RPBE//rev-vdW-DF2 run on the reaction Co(acac)2(g) + 16 N2O(g) → Co(s) + 10 CO2(g) + 7 H2(g) + 16 N2(g), acac: acetylacetonate (remark: this method missed its lab check, putting depositions too far uphill) finished: electronic reaction energy = -36.95 eV, reaction free energy with each gas at 1 bar (200 °C) = -49.51 eV, reaction free energy with each gas at 1 bar (300 °C) = -51.69 eV, reaction free energy with each gas at 1 bar (400 °C) = -53.92 eV
optB88-vdW//rev-vdW-DF2 run on RuF5 on C2H5-covered, Al-terminated RuAl(100) (C2H5 coverage 4.7 nm⁻²), simulation cell of 1.07 nm² in the surface plane (remark: the same calculation in rev-vdW-DF2 missed its lab check on clean surfaces; the layer rearranges into a higher form than its reference, and a lower one may exist; it may split as it lands) finished: adsorption energy (negative if bound) = -8.12 eV, change in adsorption energy from the clean surface (positive if weaker) = 1.08 eV
PBEsol on r2SCAN geometries run on IrSi (iridium silicide) (Pnma), substitutional Ru impurity at the Ir site, rich limits from the elemental reference phases or the onset of spontaneous vacancy formation, neglecting secondary compound phases (remark: not checked against measurements) finished: solution energy (Ir-rich, Ru from bulk Ru) = 0.29 eV, solution energy (Si-rich, Ru from bulk Ru) = -1.17 eV
hybrid DFT (HSE06) run on wz-Zn0.67Mg0.33O with Si and compensating vacancies on 4.17% and 4.17% of the cation lattice sites, respectively, zero pressure, one Zn28Mg16Si2O48 SQS, single-domain state (remark: the same calculation in r2SCAN+rVV10 missed its lab check) finished: piezoelectric constant d33 = 13.5 pm/V, piezoelectric constant d31 = -5.7 pm/V, piezoelectric constant d15 = -8.6 pm/V, piezoelectric constant d33,f of a clamped film (along c) = 7.80 pm/V
rev-vdW-DF2 run on bond scission H2O(a) → OH(a) + H(a) on Mo(110) with an ethylbenzene adlayer of 1.7 molecules/nm², 1.75 nm² cell, PhEt: ethylbenzene (remark: this method missed its lab check on clean surfaces' barriers; the search may have missed a lower arrangement of the layer) finished: activation barrier from the adsorbed reactant = 0.48 eV, reverse activation barrier from the separately adsorbed products = 1.85 eV
ωB97M-V/SMD//B3LYP-D4 run on hydrolytic cleavage of the silicon–germanium bond of the SiGe model compound Si(OH)F2-GeH3 by H2O in an aqueous medium, in neat water with 3 additional explicit waters, associative route (remark: this method missed its lab check; in ωB97M-V/SMD it lies below a neighboring minimum, so is no barrier from that side) finished: Gibbs energy of the third transition state relative to the separated reactants (2 H transfers, 25 °C) = 51.1 kJ/mol
HSE06 ΔSCF on r2SCAN+rVV10 geometries run on hydroxylated anatase TiO2(001), with 4.7 terminal OH per nm², C atom (in C11H19O2Ti; bonded to 3 H and C; 2.1 Å above the adsorbate-free surface's top heavy atom; one of 2 alike) of the adsorbed product of the step O-Ti(C5Me5)(OMe)2* + H2O → O-Ti(C5Me5)(OH)(OMe)* + MeOH (earlier: Ti(C5Me5)(OMe)3 binds at O-H and loses OMe as MeOH), coverage 0.78 per nm² (remark: not checked against measurements; the real surface's full reconstruction is left out; the product may have lower forms) finished: core-level C 1s binding-energy shift (relative to C bonded to 3 H and C in gaseous Ti(C5Me5)(OMe)3) = 0.23 eV
ωB97M-V/SMD//B3LYP-D4 run on reaction of the F⁻ anion with Si(OSiH3)F2–OSiH3 (model compound for SiO2) that cleaves the Si–O linkage in water, extra explicit waters: 2, etchant: 1 M, mechanism: associative (remark: this method missed its lab check) finished: Gibbs energy barrier at 25 °C (largest rise from the reactants or any minimum reached first) = 64.7 kJ/mol, log10 of the Eyring rate per bond in s⁻¹ (25 °C, 1 mol/L of etchant) = 1.5, log10 of the second-order Eyring rate constant per bond in L mol⁻¹ s⁻¹ (25 °C, dilute limit) = 6.2
transition-state theory on HSE06-D3(BJ)//r2SCAN+rVV10 run on hydroxylated m-HfO2(-111) (2.3 terminal OH nm⁻², 2.3 bridging OH nm⁻²), reaction O-H* + FeCp2 → O-Fe(C5H5)* + CpH (first ligand exchange), 1.31 nm² slab cell (remark: r2SCAN+rVV10 missed its lab check on barriers; a spin crossing wasn't calculated; its electronic state is in doubt; the path was followed in a higher electronic state; this method's largest rise lies between other states) finished: log10 of the rate constant of crossing the barrier in s⁻¹ (from the adsorbed state, 100 °C) = -9.1, log10 of the rate constant of crossing the barrier in s⁻¹ (from the adsorbed state, 200 °C) = -4.4, log10 of the rate constant of crossing the barrier in s⁻¹ (from the adsorbed state, 300 °C) = -1.2, log10 of the rate constant of crossing the barrier in s⁻¹ (from the adsorbed state, 400 °C) = 0.9
rev-vdW-DF2 run on the reaction MoI2* + H* → MoI* + HI* on Mo/Si-terminated tetragonal MoSi2(110) (remark: this method missed its lab check; a lower path, on which other bonds change too, may exist) finished: activation barrier from the separately adsorbed reactants = 1.99 eV
r2SCAN molecular dynamics run on Cl-modified Cu(111) (9.1 Cl nm⁻² added to the bare surface), recoil ejection of CuCl from the surface, 5.297 eV outward recoil normal to the surface applied to all of CuCl including shared ligands, one trajectory, 9 Cu-Cu, 2 Cu-Cl, 2 Cl-Cu bonds to the surface, Cu 1.60 Å below the highest atom, A = 0.66 nm², T = 0 K finished: gain in potential energy (at 150.13 fs) = 2.74 eV, gain in potential energy (at 181.39 fs) = 3.04 eV, gain in potential energy (at 221.58 fs) = 3.25 eV, gain in potential energy (at 270.7 fs) = 3.31 eV
RPBE//rev-vdW-DF2 run on the reaction SiH2I2* → SiHI2* + H* on Ni-terminated δ-Ni2Si(100) (axes b < a < c) precovered with 2.9 PF3 per nm², 1.05 nm² cell (remark: the layer rearranges into a higher form than its reference, and a lower one may exist; a pose with a barely broken bond is lower; an adsorbate has partly split; an adsorbed state may be short-lived; it may split as it lands; the top lies below the separated reactants or products) finished: activation barrier from the adsorbed reactant = -0.26 eV
DFT (PBEsol) run on α-cristobalite SiO2(101) surface with 4.9 NH2/nm², band of the Hf-N stretch of N bonded to two C and Hf (mixed with the rock of CH3 bonded to C; rock of CH3 bonded to N; the higher in wavenumber of 2 such; 2 modes per cell) at the reacting site after the step N-H* + Hf(NEtMe)4 → N-Hf(NEtMe)3* + HNEtMe, lateral cell size 1.6 nm² (remark: not checked against measurements; one of several forms of this termination; the product may have lower forms; rough, from few k-points) finished: infrared intensity (per cell, summed over both in-plane directions) = 140 km/mol
RPBE//rev-vdW-DF2 run on the reaction Ir(EtCp)(cod)* → Ir(EtCp)* + cod* on Ir(211) precovered with 7.7 CO per nm², 1.82 nm² cell, cod: 1,5-cyclooctadiene (remark: the path may rise further; only an estimate, as no saddle converged) finished: energy of the transition state relative to the gas-phase reactant = 5.40 eV
harmonic transition-state theory on r2SCAN+rVV10//rev-vdW-DF2 run on surface reaction Si3H8* → SiH3SiH2SiH2* + H* over Si-terminated CoSi2(111) with a preadsorbed cyclopentadienyl density of 4.0 per nm², simulation cell of 1.49 nm² in the surface plane (remark: the same calculation in rev-vdW-DF2 missed its lab check on clean surfaces' barriers; the layer has a lower arrangement that the search missed) finished: log10 of the forward rate constant in s⁻¹ (200 °C) = -1.3, log10 of the forward rate constant in s⁻¹ (300 °C) = 1.0, log10 of the forward rate constant in s⁻¹ (400 °C) = 2.6, log10 of the reaction probability per collision from the gas (300 °C, if the layer doesn't block it) = -10.0
optB88-vdW//rev-vdW-DF2 run on reaction consuming 5 Ti(CH3)Cl3(g) and 24 SiH2Cl2(g) and releasing 21 SiHCl3(g), 11 H2(g) and 5 CH4(g) per Ti5Si3(s) formed (remark: this method missed its lab check, putting depositions too far uphill) finished: electronic reaction energy = -3.35 eV, reaction free energy with each gas at 1 bar (200 °C) = -5.56 eV, reaction free energy with each gas at 1 bar (300 °C) = -6.01 eV, reaction free energy with each gas at 1 bar (400 °C) = -6.49 eV
RPBE run on manganese adatom on aluminum (100) (remark: the same calculation in r2SCAN+rVV10 missed its lab check on barriers) finished: hopping diffusion barrier in the easiest direction = 0.854 eV, barrier for exchange with a surface atom = 0.147 eV
DFT (r2SCAN) run on amorphous mixed oxide of indium, gallium and zinc in the atomic proportions 1:2:1, O atom (bonded to 2 In and 1 Ga; 2.66 Å from the defect) at interstitial H (charge -1; as H on metal; nearest metals Ga at 1.6 Å, Ga at 1.8 Å, Ga at 2.8 Å, In at 3.0 Å and Ga at 3.2 Å) (remark: such values missed their lab check; a learned potential made the glass; usually not the lowest form at this charge) finished: quadrupole coupling C_Q of ¹⁷O = 3.80 MHz, field-gradient asymmetry η = 0.28
DFT (r2SCAN) run on amorphous InGaO_x (In/Ga = 1/5), O atom (bonded to 3 Ga; 3.40 Å from the defect) at interstitial H (charge -1; as H on metal; nearest metals Ga at 1.7 Å, In at 1.8 Å, Ga at 2.3 Å, In at 2.8 Å and Ga at 3.6 Å) (remark: such values missed their lab check; a learned potential made the glass; usually not the lowest form at this charge) finished: quadrupole coupling C_Q of ¹⁷O = 6.01 MHz, field-gradient asymmetry η = 0.36
RPBE//rev-vdW-DF2 run on Al(N(CH3)2)3I* ⟶ Al(N(CH3)2)3* + I* over Al/Cu-terminated η2-CuAl(001) (cell axes b < c < a) (remark: this method puts whole depositions too far uphill) finished: reaction energy (each species adsorbed separately) = -0.43 eV
PBEsol ΔSCF on HSE06 geometries run on Al2O3/4H-SiC(0001), Si atom (bonded to 1 H at 1.79 Å and 4 C at 1.90 to 1.95 Å; bonded to the added H; 5.8 Å into the 4H-SiC from the interface at the Si face (0001) of 4H-SiC) at interstitial H (charge -1; 5.2 Å into the 4H-SiC from the interface at the Si face (0001) of 4H-SiC) in a stack (remark: atoms' shifts narrowly missed their lab check; one small model of the interface; the frozen core made Si's shifts 12% too large in test molecules) finished: core-level Si 2p binding-energy shift (relative to the same atom without the defect) = -0.49 eV, initial-state part of the Si 2p shift (relative to the same atom without the defect) = -0.43 eV, final-state (screening) part of the Si 2p shift (relative to the same atom without the defect) = -0.06 eV
r2SCAN + T-matrix and Boltzmann transport run on tetragonal rutile SnO2, substitutional C impurity at the O site, 1×10²⁰ defects per cm³ in the -1 charge state, 1 unpaired spin each, without phonon-carrier scattering, isotropic average (remark: this method missed its lab check on dopants that give free carriers; the defect's scattering is probably a little low; leaves out scattering by the defect's spin or reorientation) finished: lattice thermal conductivity at 200 K = 68.3 W/(m K), lattice thermal conductivity at 400 K = 30.8 W/(m K), lattice thermal conductivity at 600 K = 19.8 W/(m K)
r2SCAN on HSE06 geometries run on rutile GeO2 (P42/mnm), substitutional Cd impurity at the Ge site, charge -1, spin 1/2, about D2h symmetry, nucleus: Ge with 6 O at 1.87 to 1.91 Å, 5.76 Å from the atom with the most spin, mean of 2 alike (remark: the sign means little, as η is near 1) finished: quadrupole coupling eQVzz/h of ⁷³Ge = -18.4 MHz
harmonic transition-state theory on optB88-vdW//rev-vdW-DF2 run on reaction Al(acac)I2* → Al(acac)I* + I* on Al-terminated NiAl(100), acac: acetylacetonate (remark: the same calculation in rev-vdW-DF2 missed its lab check on barriers; the barrier may be too low, as DFT didn't follow the whole path) finished: log10 of the forward rate constant in s⁻¹ (200 °C) = 7.6, log10 of the forward rate constant in s⁻¹ (300 °C) = 8.3, log10 of the forward rate constant in s⁻¹ (400 °C) = 8.8, log10 of the backward rate constant in s⁻¹ (300 °C, per site at unit coverages) = 4.6, log10 of the reaction probability per collision from the gas (300 °C) = 0.0